TaMoS₃Te [No. 156], +2% biaxial strain in the (0001) plane by r²SCAN+D3(BJ) → out-of-plane strain normal to (0001) -0.728 %
ordered Zn₀.₅Cd₀.₂₅Hg₀.₂₅S₀.₇₅Se₀.₂₅ [No. 6], +2.4% biaxial strain in the (001) plane by PET-OMAD-S (machine-learned potential) → lowest ω_opt(Γ) (< 0 if imaginary) 30.35 cm⁻¹
VInO₂ [No. 166] by hybrid DFT (HSE06) (remark: doubtful: the cells may be in different spin or electronic states, so their differences needn't come from the stated change) → lowest ω_opt(Γ) (< 0 if imaginary) 68.68 cm⁻¹
YRhInAl₄ [No. 123] by SevenNet-l3i5 (machine-learned potential) (remark: without LO-TO splitting) → highest Γ-point phonon frequency 326 cm⁻¹
Nb₂S [No. 129] by DFT (LDA) → average volume per atom 16 Å^3/atom
ordered ZnS₀.₅Se₀.₅ [No. 156] by DFT (r2SCAN) → relative energy vs. the R3m polymorph 3.17 meV per atom
TiNbC [No. 166] by SG4 → N(E) within ~0.2 eV of EF 0.639 states/eV per atom
TiRh₂In [No. 225] by HISS → calculated VBM–CBM gap 0.0 eV
Mg₃Y₄Al [No. 123] by MACE-MPA-0 (machine-learned potential) → elastic stiffness constant C44 45.64 GPa, Poisson's ratio (Voigt–Reuss–Hill average) 0.245, speed of sound (longitudinal, polycrystalline) 4.828 km/s, polycrystalline transverse sound velocity 2.805 km/s, θD^el 310.8 K
Ca₂Rh [No. 139] by optB88-vdW → bulk resistivity × MFP, basal plane 16.04 10⁻¹⁶ Ω m², ρλ product along [001] 14.12 10⁻¹⁶ Ω m²
Pd₂InF₈ [No. 12], +0.5% uniaxial strain along [010] by DFT (r2SCAN) → N(E) within ~0.4 eV of EF 0.223 states/eV per atom, energy relative to the unstrained structure 0.083 meV per atom, longitudinal stress in uniaxial tension (+) or compression (−) 0.622 GPa
Cu2SiO3 [Cmc21], +1.6% biaxial strain in the (100) plane by PET-MAD-S 1.6+D3(BJ) (machine-learned potential) (remark: without LO-TO splitting) → highest Γ-point phonon frequency 1122 cm⁻¹
Mn₂FeMoO₆ [No. 146] by MACE-MPA-0 (machine-learned potential) (remark: doubtful: it relaxed to a cell whose proportions differ from the given one's by over 8%) → average volume per atom 12 Å^3/atom
NaCs4NBr2 [R-3m] by DFT (r2SCAN) → ΔHf -0.7 eV per atom
YFe₂SiP [No. 107] by DFT-PBEsol → elastic stiffness constant C33 254.7 GPa, elastic stiffness constant C44 122.0 GPa, Poisson's ratio (Voigt–Reuss–Hill average) 0.224, speed of sound (longitudinal, polycrystalline) 7.169 km/s, polycrystalline transverse sound velocity 4.278 km/s, θD^el 586.6 K
AlTe [No. 166], -0.75% biaxial strain in the (0001) plane by r²SCAN+D3(BJ) → length of lattice vector a 4.061 Å, unit-cell edge length c 26.04 Å, theoretical density 4.141 g/cm³, average nearest-neighbor distance ⟨dNN⟩ 2.604 Å, smallest first-neighbour distance of aluminum 2.542 Å, maximum first-shell Al–neighbour separation r_max 2.666 Å
cristobalite-type PNO [No. 24], +2% biaxial strain in the (010) plane, other dimensions held by hybrid DFT (HSE06) → calculated VBM–CBM gap 6.7 eV
BaNiZnAl₂ [No. 107] by PET-OMat-S (machine-learned potential) → arithmetic mean of the Voigt and Reuss shear moduli 19.69 GPa, isotropic Young's modulus in the Voigt–Reuss–Hill (VRH) scheme 51.74 GPa, elastic stiffness constant C11 74.03 GPa, elastic stiffness constant C12 31.32 GPa, elastic stiffness constant C13 38.01 GPa, elastic stiffness constant C33 55.85 GPa
BaTe₃ [No. 12] by DFT-PBEsol → lowest ω_opt(Γ) (< 0 if imaginary) 33.58 cm⁻¹
LaAuGa₂ [No. 166], +3% biaxial strain in the (0001) plane, other dimensions held by r²SCAN+SOC → N(E) within ~0.2 eV of EF 0.415 states/eV per atom, average electron speed at the Fermi level 5.970 10⁵ m/s, energy relative to the unstrained structure 26.07 meV per atom, mean biaxial stress (tension positive) 5.872 GPa
HgGa2S2Se2 [C2], at 3 GPa by hybrid DFT (HSE06) → calculated lowest direct bandgap 2.266 eV
In₆NbSbTe₄ [No. 12] by HSEsol → average volume per atom 27 Å^3/atom
InGaPSb [R3m] by DFT (r2SCAN) → average volume per atom 27 Å^3/atom
RbMgBiBr6 [P312] by AM05 (remark: doubtful: it relaxed to a cell whose proportions differ from the given one's by over 8%; without LO-TO splitting) → highest Γ-point phonon frequency 259 cm⁻¹